{"formula": "triclinic CaSi₂O₅", "sg": "P1̄", "xc": "r2SCAN+U ΔSCF, scaled to measurement", "estimated lowest Eu²⁺ 4f→5d absorption energy [eV]": 2.96}
{"formula": "orthorhombic NiYO₃", "sg": "Pnma", "case": "(112)-oriented surface", "xc": "r2SCAN", "remark": "on (112), next to Ni and O", "E_ads(dissociated H₂, adjacent fragments, r2SCAN) [eV]": -1.86}
{"formula": "trigonal AlSrGeH", "sg": "P3m1", "xc": "r2SCAN", "formation energy per atom [eV/atom]": -0.6}
{"formula": "cubic OsZr", "sg": "Pm3̄m", "case": "(210)-oriented surface", "xc": "LDA", "vacuum work function [eV]": 4.2}